Calculations on RuH(PF<sub>3</sub>) adsorbed on Ru/Si-terminated CsCl-type RuSi(110) with rev-vdW-DF2 yield a net Bader charge on the adsorbate of -0.84 e, a work function change on adsorption (one adsorbate per 0.97 nm²) of 0.26 eV and a highest harmonic wavenumber of the adsorbate of 1457 cm-1.
Calculations on NCCN adsorbed on the Ru (10-15) facet with rev-vdW-DF2 yield a net Bader charge on the adsorbate of -1.62 e, a work function change on adsorption (one adsorbate per 1.35 nm²) of 0.11 eV and a highest harmonic wavenumber of the adsorbate of 1153 cm-1.
Calculations on OH(ads) on β-Mo<sub>2</sub>N(001) (Mo/N-term.) with rev-vdW-DF2 yield a net Bader charge on the adsorbate of -0.60 e, a work function change on adsorption (one adsorbate per 1.08 nm²) of 0.03 eV and a highest harmonic wavenumber of the adsorbate of 3583 cm-1.
With rev-vdW-DF2, we obtain for Mo(CH2CHCH2)Cp(CO) adsorbed on Mo(110) (remark: some starts fell apart, so it may be short-lived) a net Bader charge on the adsorbate of -1.64 e, a work function change on adsorption (one adsorbate per 1.75 nm²) of -0.76 eV and a highest harmonic wavenumber of the adsorbate of 3152 cm-1.
Calculations on SiHMe3 adsorbed on fluorinated monoclinic HfO2(001), with 7.6 bridging F per nm² (coverage 0.95 per nm², intact) with r2SCAN+rVV10 (remark: one of several forms of this termination; the surface is metastable, as it has a lower form) yield a net Bader charge on the adsorbate of 0.09 e and a vacuum level shift on adsorption of -0.76 eV.
Calculations on adsorbed SiH<sub>3</sub>N(CH<sub>3</sub>)<sub>2</sub> on the Si-terminated (111) surface of CoSi<sub>2</sub> at a preadsorbed Si coverage of 16.1 atoms nm⁻² (1.12 nm² cell) with rev-vdW-DF2 yield a net Bader charge on the adsorbate of -0.04 e, a work function change on adsorption of -1.33 eV and a highest harmonic wavenumber of the adsorbate of 3027 cm-1.
With rev-vdW-DF2, we obtain for Zn(acac) adsorbed on Ir(111) (acac: acetylacetonate) a net Bader charge on the adsorbate of 0.05 e, a work function change on adsorption (one adsorbate per 1.03 nm²) of -1.07 eV and a highest harmonic wavenumber of the adsorbate of 3042 cm-1.
With r2SCAN+rVV10, we obtain for Pt(PF<sub>3</sub>)<sub>4</sub> on the (101) face of low-cristobalite SiO<sub>2</sub> bearing 4.9 single silanol groups per nm² (coverage 0.61 per nm², intact) a net Bader charge on the adsorbate of -0.02 e and a vacuum level shift on adsorption of 0.01 eV.
Calculations on Sn(NMe2)4 adsorbed on AlN(0001), with NH2 on three in four of the top Al atoms and NH3 on the rest (coverage 1.00 per nm², intact) with r2SCAN+rVV10 (remark: the slab has an unscreened polarization field) yield a net Bader charge on the adsorbate of 0.00 e and a vacuum level shift on adsorption of -0.11 eV.
Calculations on H<sub>2</sub>O on O-terminated TiN(111), with 1 ML O in the next-layer N sites and 1/3 of the O atoms capped by H (coverage 1.08 per nm², intact) with r2SCAN+rVV10 (remark: an idealized termination) yield a net Bader charge on the adsorbate of 0.02 e and a work function change on adsorption of 0.49 eV.
Calculations on TiCl adsorbed on Al-terminated Al3Ti(110) with rev-vdW-DF2 yield a net Bader charge on the adsorbate of 0.42 e, a work function change on adsorption (one adsorbate per 1.4 nm²) of 0.47 eV and a highest harmonic wavenumber of the adsorbate of 434 cm-1.
Calculations on CCHCHCHCHCO adsorbed on the Rh (111) facet with rev-vdW-DF2 yield a net Bader charge on the adsorbate of -0.74 e, a work function change on adsorption (one adsorbate per 1.01 nm²) of -0.63 eV and a highest harmonic wavenumber of the adsorbate of 3035 cm-1.